DFT results

1. Rb3PaNp2Se6 [C2/m]: r²SCAN+rVV10 N_6d(EF) of Pa in states/(eV·Pa atom) 0.45, N_5f(EF) of Pa in states/(eV·Pa atom) 2.26, N_6d(EF) of Np in states/(eV·Np atom) 0.59, N_5f(EF) of Np in states/(eV·Np atom) 0.44, N_4p(EF) of Se in states/(eV·Se atom) 0.046
2. La3NiAl2O9 [P-3m1]: r²SCAN+U N_5d(EF) of La in states/(eV·La atom) 0.002, N_4f(EF) of La in states/(eV·La atom) 0.002, N_3d(EF) of Ni in states/(eV·Ni atom) 0.50, N_3p(EF) of Al in states/(eV·Al atom) 0.009, N_2p(EF) of O in states/(eV·O atom) 0.11
3. PdSe [P63/mmc]: r²SCAN N_4d(EF) of Pd in states/(eV·Pd atom) 0.37, N_4p(EF) of Se in states/(eV·Se atom) 0.48
4. LaIrSn5 [P4/mmm]: r²SCAN N_5d(EF) of La in states/(eV·La atom) 0.46, N_4f(EF) of La in states/(eV·La atom) 0.16, N_5d(EF) of Ir in states/(eV·Ir atom) 0.55, N_5s(EF) of Sn in states/(eV·Sn atom) 0.093, N_5p(EF) of Sn in states/(eV·Sn atom) 0.35
5. ZrFe2SiC [Cmcm]: r²SCAN N_4d(EF) of Zr in states/(eV·Zr atom) 0.47, N_3d(EF) of Fe in states/(eV·Fe atom) 0.53, N_3p(EF) of Si in states/(eV·Si atom) 0.075, N_2p(EF) of C in states/(eV·C atom) 0.10
6. MgAg2Zn9 [P6/mmm]: r²SCAN N_4d(EF) of Ag in states/(eV·Ag atom) 0.026, N_3d(EF) of Zn in states/(eV·Zn atom) 0.004
7. PdAuSn4 [P4/mmm]: r²SCAN N_4d(EF) of Pd in states/(eV·Pd atom) 0.22, N_5d(EF) of Au in states/(eV·Au atom) 0.11, N_5s(EF) of Sn in states/(eV·Sn atom) 0.12, N_5p(EF) of Sn in states/(eV·Sn atom) 0.35
8. PdSnGe [F-43m]: r²SCAN N_4d(EF) of Pd in states/(eV·Pd atom) 0.21, N_5s(EF) of Sn in states/(eV·Sn atom) 0.11, N_5p(EF) of Sn in states/(eV·Sn atom) 0.27, N_4s(EF) of Ge in states/(eV·Ge atom) 0.082, N_4p(EF) of Ge in states/(eV·Ge atom) 0.31
9. NiAuAs4 [P21/c]: r²SCAN N_3d(EF) of Ni in states/(eV·Ni atom) 0.63, N_5d(EF) of Au in states/(eV·Au atom) 0.21, N_4s(EF) of As in states/(eV·As atom) 0.075, N_4p(EF) of As in states/(eV·As atom) 0.35
10. CaAgAu2Ga2 [P-3m1]: r²SCAN N_3d(EF) of Ca in states/(eV·Ca atom) 0.27, N_4d(EF) of Ag in states/(eV·Ag atom) 0.057, N_5d(EF) of Au in states/(eV·Au atom) 0.079, N_4s(EF) of Ga in states/(eV·Ga atom) 0.062, N_4p(EF) of Ga in states/(eV·Ga atom) 0.47
11. Ca2Pt4Ga3Bi [P-4m2]: r²SCAN N_3d(EF) of Ca in states/(eV·Ca atom) 0.32, N_5d(EF) of Pt in states/(eV·Pt atom) 0.23, N_4s(EF) of Ga in states/(eV·Ga atom) 0.055, N_4p(EF) of Ga in states/(eV·Ga atom) 0.41, N_6s(EF) of Bi in states/(eV·Bi atom) 0.045, N_6p(EF) of Bi in states/(eV·Bi atom) 0.37
12. SrAg2GaAl [Imm2]: r²SCAN N_4d(EF) of Sr in states/(eV·Sr atom) 0.41, N_4d(EF) of Ag in states/(eV·Ag atom) 0.055, N_4s(EF) of Ga in states/(eV·Ga atom) 0.039, N_4p(EF) of Ga in states/(eV·Ga atom) 0.49, N_3p(EF) of Al in states/(eV·Al atom) 0.37
13. Y4Au5Zn3 [Pm]: r²SCAN N_4d(EF) of Y in states/(eV·Y atom) 0.92, N_5d(EF) of Au in states/(eV·Au atom) 0.057, N_3d(EF) of Zn in states/(eV·Zn atom) 0.007
14. AgAu2Sn8 [C2/m]: r²SCAN N_4d(EF) of Ag in states/(eV·Ag atom) 0.060, N_5d(EF) of Au in states/(eV·Au atom) 0.096, N_5s(EF) of Sn in states/(eV·Sn atom) 0.087, N_5p(EF) of Sn in states/(eV·Sn atom) 0.41
15. Co4GeB [Pnma]: r²SCAN N_3d(EF) of Co in states/(eV·Co atom) 0.65, N_4s(EF) of Ge in states/(eV·Ge atom) 0.021, N_4p(EF) of Ge in states/(eV·Ge atom) 0.11, N_2p(EF) of B in states/(eV·B atom) 0.098
16. Pd6PtIn2 [Fmmm]: r²SCAN N_4d(EF) of Pd in states/(eV·Pd atom) 0.38, N_5d(EF) of Pt in states/(eV·Pt atom) 0.55, N_5s(EF) of In in states/(eV·In atom) 0.11, N_5p(EF) of In in states/(eV·In atom) 0.20
17. UAu2In [Fm-3m]: r²SCAN N_6d(EF) of U in states/(eV·U atom) 0.63, N_5f(EF) of U in states/(eV·U atom) 0.95, N_5d(EF) of Au in states/(eV·Au atom) 0.094, N_5s(EF) of In in states/(eV·In atom) 0.020, N_5p(EF) of In in states/(eV·In atom) 0.35
18. Ba2Sr3InAl5 [P-6m2]: r²SCAN N_5d(EF) of Ba in states/(eV·Ba atom) 0.57, N_4d(EF) of Sr in states/(eV·Sr atom) 0.53, N_5s(EF) of In in states/(eV·In atom) 0.011, N_5p(EF) of In in states/(eV·In atom) 2.12, N_3p(EF) of Al in states/(eV·Al atom) 0.38
19. ScMn2Co9 [R-3m]: r²SCAN N_3d(EF) of Sc in states/(eV·Sc atom) 0.66, N_3d(EF) of Mn in states/(eV·Mn atom) 0.24, N_3d(EF) of Co in states/(eV·Co atom) 0.85
20. NbSn5 [Pmma]: r²SCAN N_4d(EF) of Nb in states/(eV·Nb atom) 0.95, N_5s(EF) of Sn in states/(eV·Sn atom) 0.059, N_5p(EF) of Sn in states/(eV·Sn atom) 0.27
21. CdSnSbAs [I212121]: r²SCAN+rVV10 N_4p(EF) of As in states/(eV·As atom) 0.004
22. Sc2FeRhGa4 [Amm2]: r²SCAN N_3d(EF) of Sc in states/(eV·Sc atom) 0.54, N_3d(EF) of Fe in states/(eV·Fe atom) 0.76, N_4d(EF) of Rh in states/(eV·Rh atom) 0.33, N_4s(EF) of Ga in states/(eV·Ga atom) 0.022, N_4p(EF) of Ga in states/(eV·Ga atom) 0.19
23. Zr3NbAl2C2 [P3m1]: r²SCAN N_4d(EF) of Zr in states/(eV·Zr atom) 0.54, N_4d(EF) of Nb in states/(eV·Nb atom) 0.76, N_3p(EF) of Al in states/(eV·Al atom) 0.16, N_2p(EF) of C in states/(eV·C atom) 0.038
24. HfWSi [Pnma]: r²SCAN N_5d(EF) of Hf in states/(eV·Hf atom) 0.43, N_5d(EF) of W in states/(eV·W atom) 0.50, N_3p(EF) of Si in states/(eV·Si atom) 0.080